Calculated properties

With r²SCAN, we obtain for Mn2 Rh1 Ti3 in P4/mmm a V/N of 14 Å³ per atom. Calculations on Pr4Bi3 in I-43d with r²SCAN+rVV10 yield a mean linear thermal expansion coefficient at 300 K within the full quasi-harmonic approximation (r2SCAN) of 12.2 ×10⁻⁶ K⁻¹, a percentage of the positive CTE contribution offset by negative-Grüneisen modes at 300 K (r2SCAN+vdW) of 0.00 % and a classical-limit thermal pressure coefficient (r2SCAN+vdW) of 1.89 MPa/K. With r²SCAN, we obtain for Al2 Ni1 in I4/mmm a r2SCAN square-wire resistivity ρ (w = 8 nm, T = 300 K, any SOC correction included) of 15.3 μΩ·cm, an electron Drude lifetime τ_D at T = 300 K from r2SCAN, with spin–orbit correction if any of 15.7 fs, a r2SCAN Ziman electron-phonon resistivity at 77 K, SOC-corrected where applicable of 0.74 μΩ·cm, a ħω_p (r2SCAN, incl. any SOC correction) of 6.50 eV, a temperature coefficient of the phonon-limited resistivity at 300 K (r2SCAN, with any spin-orbit correction) of 0.394 % per K and a ρ_max/ρ_min over directions (r2SCAN, SOC-corrected where applicable) of 1.50. Calculations on BaPdGe in P213 with r²SCAN yield an rms electron velocity at the Fermi level of 4.58 10⁵ m/s, a Drude plasma frequency for E ∥ a of 2.15 eV, a plasma frequency for light polarized along b of 2.15 eV and a c-axis plasma frequency of 2.15 eV. Calculations on Ag1 Lu1 Mg1 in P-62m with r²SCAN yield a ΔE_f of -0.2 eV atom⁻¹. With HSE06, we obtain for Ba1 F1 Na1 Te1 in P4/nmm a computed bandgap of 3.5 eV. With HSE06 with independent particles, at long wavelengths, we obtain for Cu1 S4 Tl1 Y2 in Cmcm (wavelength: 225) an independent-particle refractive index n(λ → ∞) from the HSE06 band structure of 2.51 and a static birefringence Δn (HSE06, IPA) of 0.034. Calculations on Ca1 O5 Te2 in P21/c with r²SCAN yield a ΔE_f of -1.8 eV atom⁻¹. With r²SCAN, we obtain for O10 Sn4 Ti1 in P-1 a bulk modulus K of 212 GPa. With r²SCAN+rVV10, we obtain for the (1 0 0) facet of Hg2 S1 Se2 Zn1 in Cmc21 a surface energy per unit area of 0.3 J/m2. With r²SCAN+rVV10, we obtain for Mg1 Na6 O4 in P63mc a V/N of 13 Å³ per atom. Calculations on Ca2 Cu15 Li2 in R-3m with r²SCAN yield a computed bandgap of 0.0 eV. With r²SCAN, we obtain for Tl2Ba3O6 in I4/mmm a magnetic moment per atom of 0.0 μB per atom. With r²SCAN, we obtain for the (111) surface of VCo in Pm-3m a surface energy per unit area of 3.0 J/m2. With r²SCAN, we obtain for InTa3O9 in P21/m a theoretical density of 8.49 g/cm^3, an energy above the lowest-energy combination of other phases of 55 meV/atom and an E_coh of 6.81 eV atom⁻¹. With r²SCAN+U, we obtain for Au2 Ca1 O4 in I41/a a modulus of rigidity (G) of 53 GPa and an elastic modulus of 138 GPa. Calculations on O6 Sb1 Tl1 W1 in Ima2 with HSE06 yield a computed bandgap of 4.2 eV. Calculations on TlYS2 in R-3m (carriers: electrons) with PBEsol, with HSE06's band energies yield an electron mobility μ_e along the most favorable axis, from full electron–phonon matrix elements of 16 cm²/Vs, an electron mobility perpendicular to the c axis in a tetragonal, trigonal or hexagonal crystal of 12 cm²/Vs, a c-axis electron mobility (tetragonal, trigonal or hexagonal) of 16 cm²/Vs, a weighted electron mobility μ(m*_DOS/m_e)^(3/2) of 40 cm²/Vs, an electron momentum relaxation time of 7 fs and a magnitude of the Seebeck coefficient at an electron concentration of 10¹⁸ cm⁻³ in that model of 550 μV K⁻¹. Calculations on Sb2 Sn2 Te5 in P-3m1 with r²SCAN yield a magnetic moment per atom of 0.0 μB per atom. Calculations on cubic K2Sn2O3 with Boltzmann equation in r²SCAN+rVV10 yield a Wigner coherence term as a fraction of the total lattice thermal conductivity at 300 K (r2SCAN, Boltzmann transport) of 15.11 %, a ratio of largest to smallest principal lattice thermal conductivity at 300 K from the phonon Boltzmann equation at the r²SCAN level of 1.00, a 300 K lattice thermal conductivity (LTC) in the lowest-κ direction from r2SCAN Boltzmann transport calculations of 1.51 W/m·K, a mean relative phonon linewidth at 300 K (BTE, r2SCAN) of 4.05 % and a mean κ_lat at T = 300 K obtained by solving the phonon Boltzmann equation with r2SCAN force constants of 1.51 W/m·K. With r²SCAN, we obtain for zinc-blende MgSe in F-43m a κ_L along a at 300 K (BTE, r2SCAN) of 26.86 W/m·K, a κ_L along b at 300 K (r2SCAN, phonon BTE) of 26.86 W/m·K, a lattice thermal conductivity along [001] at 300 K obtained by solving the BTE with r2SCAN force constants of 26.86 W/m·K, a Λ_50 at 300 K (phonon BTE, r2SCAN) of 89.1 nm, an isotropic average of the lattice thermal conductivity tensor at 300 K without isotopic disorder (phonon Boltzmann equation, r2SCAN meta-GGA) of 29.81 W/m·K and a four-phonon scattering rate of heat-carrying phonons normalized to their total rate at 300 K (Boltzmann equation, r2SCAN functional) of 15.8 %. Calculations on Ag1 Al1 Se4 Sn1 in I-4 with r²SCAN's bands fitted to HSE06's (with spin-orbit coupling) yield a bandgap of the input band structure (HSE06 with SOC) of 2.01 eV. Calculations on Ag1 Fe1 O7 V2 in P-1 with r²SCAN yield a magnetic moment per atom of 0.0 μB per atom. With HSE06, we obtain for MgAs2 in I4122 a computed minimum direct band gap of 1.49 eV. Calculations on Ce1 Cu2 S4 Tl2 in C2/m with r²SCANh yield a magnetic moment per atom of 0.0 μB per atom. Calculations on Ge3 Te4 in Fd-3m with r²SCAN yield a modulus of rigidity (G) of 12 GPa and an elastic modulus of 33 GPa. Calculations on AuIn2 in Fm-3m with r²SCAN yield a modulus of rigidity (G) of 22 GPa and an elastic modulus of 59 GPa. Calculations on Cu1 F4 Na2 in P21/c with Boltzmann equation in r²SCAN+U (remark: without scattering by spins) yield a r2SCAN+U Boltzmann-transport phonon thermal conductivity anisotropy factor (highest/lowest direction) at T = 300 K of 1.75, a r2SCAN+U BTE phonon thermal conductivity κ_ph in the direction of poorest heat conduction at 300 K of 1.76 W/m·K and an average lattice thermal conductivity at 300 K (r2SCAN+U) of 2.32 W/m·K. With HSE06, we obtain for Cs1 Cu1 S4 Sm2 in Cmcm (remark: 4f levels left out) a computed minimum direct band gap of 1.89 eV. Calculations on the (1 1 2) facet of tetragonal ZrAl3 with r²SCAN yield a surface energy per unit area of 1.7 J/m2. Calculations on C3 In2 N6 in R-3c with Boltzmann equation in r²SCAN yield a Wigner coherence term as a fraction of the total lattice thermal conductivity at 300 K (r2SCAN, Boltzmann transport) of 9.41 %, a ratio of largest to smallest principal lattice thermal conductivity at 300 K from the phonon Boltzmann equation at the r²SCAN level of 1.90, a κ_lat along the lowest-conductivity axis (T = 300 K, r²SCAN) of 3.48 W/m·K, a mean relative phonon linewidth at 300 K (BTE, r2SCAN) of 2.60 % and a mean κ_lat at T = 300 K obtained by solving the phonon Boltzmann equation with r2SCAN force constants of 4.53 W/m·K. With r²SCAN, we obtain for Hg3 La1 in P63/mmc a ΔE_f of -0.5 eV atom⁻¹.